Simulation summary

bixbyite In2O3 (space group Ia-3), Al on In's site next to Al on In's site, charge +1, spin 1/2, on the In site with 6 O at a mean 2.18 Å and the In site with 6 O at a mean 2.19 Å, about C1 symmetry, nucleus: In with 6 O at 2.11 to 2.34 Å, 2.34 Å from the atom with the most spin
functional: HSE06
quadrupole coupling eQVzz/h of ¹¹⁵In: 214 MHz
field-gradient asymmetry η: 0.54
net spin on the atom (in its Voronoi cell): -0.003 electrons
net s spin on the atom (in its PAW sphere): -0.002 electrons
net p spin on the atom (in its PAW sphere): -0.003 electrons
net d spin on the atom (in its PAW sphere): 0.001 electrons

Cu(100) + 1.0 S/nm² (adsorbed on the bare surface), 1.01 nm² cell
functional: r²SCAN+rVV10
remark: from a provisional projection
mean S-Cu ICOHP (added S bonded to 4 Cu): -1.93 eV
mean S-Cu bond order ICOBI (added S bonded to 4 Cu): 0.27

O vacancy close to the interface between Al2O3 and 4H-SiC(0001), 0.8 Å into the amorphous Al2O3 from interface 1, the Si face, (0001), of 4H-SiC against Al2O3
functional: HSE06
remark: one site in one model; one charge is only metastable; the glass itself may hold the carrier; includes a wider rearrangement of the stack; this method missed its lab check
transition level above valence band of 4H-SiC (0/-2): 3.56 eV

TaSi2 (space group P6222), Cd dopant on a Ta site, rich limits set by the pure elements or spontaneous vacancies, ignoring other compounds
functional: optB86b-vdW on r²SCAN geometries
remark: not checked against measurements
solution energy (Ta-rich, Cd from bulk Cd): 4.32 eV
solution energy (Si-rich, Cd from bulk Cd): 2.96 eV

the gas-phase dissociative electron attachment e⁻ + ZrH(vinyl)3 → Zr(vinyl)3 + H⁻
functional: PBE0-D3(BJ)//ωB97X-D3(BJ)
remark: not checked against measurements
thermochemical threshold energy at 0 K: 2.30 eV

Al(dmap)Cl2 adsorbed on Al-terminated NiAl(100), dmap: 1-dimethylamino-2-propoxide
functional: RPBE//rev-vdW-DF2
remark: the same calculation in rev-vdW-DF2 missed its lab check on binding energies
harmonic free energy of adsorption at 10 Pa (200 °C): 0.44 eV
harmonic free energy of adsorption at 10 Pa (300 °C): 0.74 eV
harmonic free energy of adsorption at 10 Pa (400 °C): 1.03 eV

the reaction Hf(CH3O)(MeCp)2(CH3)* → Hf(CH3O)(MeCp)2(CH2)* + H* on Si-terminated HfSi(210) (axes b < c < a)
functional: RPBE//rev-vdW-DF2
remark: the reactant is unbound in this method, so this means little
activation barrier from the adsorbed reactant: 1.59 eV

an O vacancy near the interface of Al2O3 on Ga-terminated GaAs(001), 1.3 Å into the amorphous Al2O3 from interface 2, the lower cation-terminated (001) face of GaAs against Al2O3, at a site bonded to 2 Al + 1 Ga
functional: TASK
remark: one site in one model; not converged with the cell's size; a lower structure may be missing; the same calculation in HSE06 missed its lab check
effective correlation energy U (charge +1): 0.33 eV

free-standing (110) slab of tetragonal (P42/nmc) HfO2 with 6 cation layers, indexed on a 3.6 × 3.6 × 5.2 Å cell, with 2 × (O added as a peroxide) on each face per 26 Å² cell
functional: HSE06 on r²SCAN+rVV10 geometries
remark: not checked against measurements; it may have no barrier to the lower form; only metastable
surface energy (mean of both faces, relative to the crystal and free O2 at 0 K): 2.01 J/m²
energy relative to the bulk monoclinic (P21/c) phase and free O2 at 0 K: 699.2 meV per cation
magnitude of the difference between its faces' vacuum levels: 0.01 eV

aqueous-phase rupture of the Si–O linkage by HF in titanium silicate modeled as the cluster SiF3-OTi(OH)3, 3 further explicit waters, etchant at 1 mol/L, associative path
functional: r²SCAN-D4/SMD//B3LYP-D4
remark: this method missed its lab check; the metal has fewer neighbors than in many solids, so may react far more easily than its film; the metal may hold too few waters; forms with a further bridge, which can be much lower, were left out
Gibbs energy barrier at 25 °C (largest rise from the reactants or any minimum reached first): 42.6 kJ/mol
log10 of the Eyring rate per bond in s⁻¹ (25 °C, 1 mol/L of etchant): 5.3

calcium-doped wurtzite ZnO (8.33% of cation sites), (0001) film at +1% biaxial strain, one quasi-random Zn44Ca4O48 cell, uniform polarization reversal through the layered hexagonal structure
functional: r2SCAN
remark: not checked against measurements
switching barrier: 172.9 meV per formula unit
energy of the reversed state relative to the start, with the dopants left in place: 0.0 meV per formula unit
spontaneous polarization (half the charge switched along c): 75.7 μC/cm²

BN (space group F-43m), interstitial Si, neutral
functional: r²SCAN + T-matrix
remark: not checked against measurements
lowest resonant phonon-scattering frequency (sharp or broad, from the scattering phase shifts): 5.8 THz

first transition structure in the reaction where HF cleaves the Si–N bond of Si(OH)3–NH2 (a molecular model of silicon nitride) in water, no further explicit waters, etchant at 1 mol/L, associative path; at this point: Si-F forms
functional: ωB97M-V/SMD//B3LYP-D4
Si-N Wiberg bond order (bond to the leaving group): 0.53
intrinsic atomic orbital charge on the central Si: 1.95 e
intrinsic atomic orbital charge on the leaving N: -0.81 e
Si-F Wiberg bond order (forming bond): 0.12

Ir (space group Fm-3m), randomly placed Ru atoms on Ir sites, 5.8 per 100 lattice sites
functional: LDA on PBEsol geometries
density of states at the Fermi level: 0.87 states/(eV atom)

fifth transition state in the aqueous cleavage of the Si-N bond of Si(NHSiH3)(NH2)2-NHSiH3 (a cluster model of silicon nitride) by HF2⁻ with NH4⁺, 3 further explicit waters, etchant at 1 mol/L, its parts already together, associative path; at this point: H transfer
functional: ωB97M-V/SMD//B3LYP-D4
Si-N Wiberg bond order (bond to the leaving group): 0.45
intrinsic atomic orbital charge on the central Si: 1.79 e
intrinsic atomic orbital charge on the leaving N: -0.95 e

SiC (space group F-43m), interstitial Li at the perfect screw dislocation, Burgers vector 1/2⟨110⟩, line along ⟨110⟩, core structure: glide set, reconstructed with a double period, one defect per 12.3 Å of line
functional: r2SCAN
remark: this method missed its lab check in Si
binding energy to the dislocation (positive if they attract, charge +1): 0.74 eV

MgZnO2 (Pmc21) with F on 1.56% of the O sites (6.6×10²⁰ cm⁻³), ordered alloy, periodic array of neutral dopants, site beside 2 Mg and 2 Zn, at the undoped r2SCAN lattice, site symmetry m, no spin-orbit coupling
functional: r2SCAN
remark: the same calculation in HSE06 missed its lab check; another form is close in energy, and other methods may prefer it
computed change in the band gap (undoped host with as many electrons in jellium): -0.014 eV
rise of the absorption edge (undoped host with as many electrons in jellium): 0.747 eV
optical effective mass (undoped host with as many electrons in jellium): 0.438 m_e
unscreened plasma energy (undoped host with as many electrons in jellium): 1.44 eV

amorphous gallium zinc oxide with an atomic Ga:Zn ratio of 1:2, Ga atom (bonded to 4 O; 3.76 Å from the defect) at interstitial H (charge -1; as a hydroxyl; nearest metals Zn at 2.4 Å, Zn at 2.4 Å, Zn at 2.7 Å, Zn at 2.9 Å and Ga at 3.3 Å)
functional: LAK on r²SCAN geometries
remark: such values missed their lab check; a learned potential made the glass; metals trap two of the electrons, and in HSE06 such forms are almost never as stable as charge +1; includes a lasting rearrangement of the glass
quadrupole coupling C_Q of ⁷¹Ga: 9.3 MHz

CCHCHCCHC adsorbed on Al/Ru-terminated RuAl(110)
functional: rev-vdW-DF2
remark: this method missed its lab check
formation energy (against CH4(g) and H2(g)): 6.55 eV

bare Ag(111), ordered monolayer of the amine C4H11N (R-NH2 → RNH2*, R = butyl), 3.97 molecules per nm², 2 per cell
functional: rev-vdW-DF2
remark: this kind of calculation missed its lab check; not every molecule is bonded to the surface
monolayer thickness (from the uncoated surface's top atom to the molecules', not counting H): 5.5 Å

amorphous InGaZnO4 generated with a cooling rate of 3 K/ps, Zn atom (bonded to 4 O at 1.92 to 2.05 Å), defect-free, quenched sample 6
functional: HSE06 on r²SCAN geometries
remark: such values missed their lab check; a learned potential made the glass
quadrupole coupling C_Q of ⁶⁷Zn: 36.0 MHz

pristine titanium (0001) substrate, N atom (in C2H6N; bonded to 2 C, and to 2 Ti of the surface) of reacted SiMe2(NMe2)2 (split into C4H10NSi (on Ti), 2 × H (on Ti) and C2H6N (on Ti)), coverage 0.84 per nm²
functional: r²SCAN+rVV10
remark: other products may be lower
shortest bond length N-C: 1.43 Å
longest bond length N-C: 1.47 Å
shortest bond length N-Ti (to the surface): 2.13 Å
longest bond length N-Ti (to the surface): 2.21 Å
height above the adsorbate-free surface's top heavy atom: 1.8 Å

pristine Mo(110) slab, band of the C-H stretch of CH3 bonded to Mo and Si (the lower in wavenumber of 2 such; 2 modes per cell) at the reacting site before the step Cl* + SiMe3* → SiMe3Cl (earlier: SiMe3Cl dissociates at its bond to Cl), 1.1 nm² cell
functional: rev-vdW-DF2
remark: such values missed their lab check in r2SCAN+rVV10
harmonic wavenumber (intensity-weighted mean): 2522 cm-1

anatase TiO2, Co dopant on a Ti site, net spin 3 μB at charge +2 and 2 μB at charge +1, in a metastable form at charge +1
functional: HISS
remark: the same atoms are lower as another defect; the spin is unsure; the carrier changes its orbital on the way; the host also self-traps holes; from an extrapolated curve; such barriers missed their lab check, and real ones can be far lower
classical capture barrier from the configuration-coordinate curves (hole capture at charge +1): 0.04 eV

C at the Ga site near the SiO2-on-GaN polar-face interfaces, 3.7 Å into the GaN from interface 1, the Ga face, (0001), of GaN against SiO2
functional: HSE06
remark: one site in one model; this method missed its lab check
transition level above valence band of GaN (+2/+1): 0.36 eV
transition level above valence band of GaN (+1/0): 2.71 eV
transition level above valence band of GaN (0/-1): 3.14 eV

Ti diffusion along the Σ11 (113)[1-10] symmetric tilt grain boundary in fcc Al
functional: r2SCAN
remark: this method missed its lab check
activation energy including any defect formation (along [1-10]): 1.73 eV
activation energy including any defect formation (along [33-2]): 2.38 eV

SnSSe(Se-Sn-S)/PtSe2 on sliding AbC AbC → AbC BcA, SnSSe on top and its atoms listed from the bottom, sites lettered from the bottom, anions in capitals, strained to a common lattice
functional: r²SCAN+rVV10
remark: not checked against measurements
interlayer binding energy (in AbC BcA stacking): 18.41 meV/Å²
sliding barrier (out of AbC BcA stacking): 23.69 meV per unit cell
sliding barrier per area (out of AbC BcA stacking): 1.987 meV/Å²
sliding barrier (out of AbC AbC stacking): 15.05 meV per unit cell
peak interlayer shear stress (out of AbC BcA stacking): 435 MPa

Si at the Σ11 symmetric tilt grain boundary of bcc W with boundary plane (332) and tilt axis [1-10], substituting for W 1.9 Å from the boundary plane, one solute atom per 0.94 nm²
functional: r2SCAN
remark: this method missed its lab check
segregation energy from a substitutional site in bulk W (negative if bound): -0.93 eV

5-atom Pd cluster on bare β-Si3N4(0001), lowest heaped or upright form
functional: r²SCAN+rVV10
remark: the surface is metastable, as it has a lower form
shortest Pd-Pd distance within the cluster: 2.55 Å
shortest distance to a surface N atom: 2.17 Å
net Bader charge on the cluster: -0.45 e
net Hirshfeld spin moment on the cluster: 0.0 μB
adhesion energy against the free cluster frozen in this shape (positive if bound): 11.08 eV

reaction Al(EtCp)(CH3)* → Al(CH3)* + (EtCp)* on Al-terminated Ni2Al3(10-11)
functional: RPBE//rev-vdW-DF2
remark: an adsorbate's ring lies on the surface, and has nearly left its metal
activation barrier from the adsorbed reactant: 0.10 eV

aqueous conversion of [Cu(C10H13N2O8)(H2O)]²⁻ (distorted tetrahedral, singlet, ligand bound by 1 amine N and 2 carboxyl O, protonated at amine N) to [Cu(C10H13N2O8)]²⁻ (tetrahedral, singlet, ligand bound by 1 amine N and 3 carboxyl O, protonated at amine N), balanced by liquid water; ligand, in any protonation state: ethylenediaminetetraacetate
functional: r²SCAN-D4/SMD//B3LYP-D4 with no outer waters
remark: not checked against measurements
standard Gibbs energy change at 25 °C: 2.2 kJ/mol

amorphous In-Zn oxide (In:Zn = 1:5), In atom (bonded to 6 O; 2.63 Å from the defect) at interstitial H (charge -1; as a hydroxyl; nearest metals Zn at 2.4 Å, Zn at 2.4 Å, In at 2.6 Å, Zn at 2.7 Å and In at 2.9 Å)
functional: r2SCAN
remark: such values missed their lab check, which had only other elements; a learned potential made the glass; it may ionize in a larger cell; metals trap two of the electrons, and in HSE06 such forms are almost never as stable as charge +1
quadrupole coupling C_Q of ¹¹⁵In: 197 MHz
field-gradient asymmetry η: 0.49